r2SCAN gives Cu impurity at the hcp Ru (11-24)[1-100] symmetric tilt GB (solute coverage of 1.55 nm⁻²) (remark: this method missed its lab check) an impurity segregation energy at its preferred segregation site, relative to its preferred site in bulk ruthenium (negative if bound) of -0.60 eV.